Computed values

Q: What does HSE06+D3(BJ) give for SnO (Pmn21) (remark: doubtful)?
A: The hole mass (harmonic mean over directions) is 0.677 m_e.